Computed values

DFT-PBEsol run on tetragonal Ti2Ir2Zn intermetallic (P4/mbm), at the lattice parameters of Hf2Ir2Zn finished: density of states within about 0.2 eV of the Fermi energy = 0.850 states/eV per atom
DFT (LDA) run on L1₂-ordered Pt3Ag, +0.75% axial strain in the [111] direction (remark: doubtful) finished: density of states within about 0.2 eV of the Fermi energy = 0.952 states/eV per atom
optB88-vdW run on tetragonal strontium iridium cobalt silicide (Sr2IrCoSi2) (P-4m2) finished: density of states within about 0.2 eV of the Fermi energy = 0.558 states/eV per atom, Voigt–Reuss–Hill shear modulus = 34.24 GPa, isotropic Young's modulus in the Voigt–Reuss–Hill (VRH) scheme = 81.26 GPa, elastic stiffness coefficient c11 = 140.1 GPa, elastic stiffness coefficient c12 = 45.09 GPa, elastic stiffness coefficient c13 = 26.69 GPa
DFT-r2SCAN run on orthorhombic scandium zinc oxide (Sc3ZnO) (Cmcm) finished: density of states within about 0.2 eV of the Fermi energy = 0.500 states/eV per atom
LAK run on monoclinic cobalt palladium nickel silicide (CoPdNi2Si4) (Pm), -3% (001) biaxial strain finished: density of states within about 0.2 eV of the Fermi energy = 0.253 states/eV per atom
rev-vdW-DF2 run on monoclinic Tl2AsGeH (P2_1/m) finished: density of states within about 0.2 eV of the Fermi energy = 0.210 states/eV per atom
DFT (LDA) run on HfMo2N2 (Immm) finished: density of states within about 0.2 eV of the Fermi energy = 0.459 states/eV per atom
DFT-r2SCAN run on Mn2Pd3Ge (P-3m1), at 6 GPa finished: density of states within about 0.2 eV of the Fermi energy = 0.386 states/eV per atom, spin polarization around the Fermi energy = -9.63 %, Voigt–Reuss–Hill shear modulus = 32.76 GPa, isotropic Young's modulus in the Voigt–Reuss–Hill (VRH) scheme = 92.57 GPa, elastic stiffness coefficient c11 = 262.0 GPa, elastic stiffness coefficient c12 = 149.7 GPa
r2SCAN+SOC run on monoclinic Sc2Nb2Fe2SiGe3 (Cm), +1.5% biaxial strain in (100), no Poisson relaxation finished: density of states within about 0.2 eV of the Fermi energy = 0.654 states/eV per atom
DFT-r2SCAN run on L12 TiCo3 (Pm-3m) (remark: doubtful) finished: density of states within about 0.2 eV of the Fermi energy = 0.817 states/eV per atom, average electron speed at the Fermi level = 2.819 10⁵ m/s, spin polarization around the Fermi energy = -92.64 %, maximum spin magnetic moment on a single atom = 1.286 Bohr magnetons
DFT-r2SCAN run on orthorhombic magnesium cadmium tin oxide (MgCdSn2O4) (Cmmm) finished: density of states within about 0.2 eV of the Fermi energy = 0.150 states/eV per atom
optB88-vdW run on rhombohedral hafnium zirconium tantalum telluride (HfZrTaTe6) (R3) finished: density of states within about 0.2 eV of the Fermi energy = 0.558 states/eV per atom
vdW-DF-C09 run on rhombohedral CoAg6 intermetallic (R-3m) finished: density of states within about 0.2 eV of the Fermi energy = 0.886 states/eV per atom, spin polarization around the Fermi energy = -67.04 %, maximum spin magnetic moment on a single atom = 1.677 Bohr magnetons
DFT-PBEsol run on tetragonal Mg2HfZrRh2Ga2 (P-4m2) finished: density of states within about 0.2 eV of the Fermi energy = 0.542 states/eV per atom
HISS run on PtNi3Al4 (Im-3m) finished: density of states within about 0.2 eV of the Fermi energy = 0.250 states/eV per atom, Voigt–Reuss–Hill shear modulus = 75.65 GPa, isotropic Young's modulus in the Voigt–Reuss–Hill (VRH) scheme = 199.6 GPa, elastic stiffness coefficient c11 = 232.7 GPa, elastic stiffness coefficient c12 = 160.1 GPa, elastic stiffness coefficient c44 = 123.1 GPa
DFT-r2SCAN run on tetragonal yttrium manganese palladium phosphide (YMnPdP2) (I-4m2), at the lattice parameters of YMnNiP2 finished: density of states within about 0.2 eV of the Fermi energy = 0.466 states/eV per atom